| Formula | System | Functional | Remark | Hf 4f7/2 core ionization energy (relative to the vacuum level of the surface with no adsorbate, calibrated using one experimental peak) [eV] |
|---|---|---|---|---|
| hydroxylated monoclinic HfO$_2$ (-111) facet with 2.3 terminal OH and 2.3 μ-OH groups per nm² | surface Hf atom (bonded to 7 O and H; 2.0 Å below the adsorbate-free surface's top heavy atom) beside intact adsorbed trisilylamine, adsorbed at a surface density of 0.76 × 10¹⁴ per cm² | PBEsol ΔSCF on r²SCAN+rVV10 geometries | its lab check passed, but had no case like this; its calibration, in a metal, may not carry over; less sure for a transition metal in a compound | 21.13 |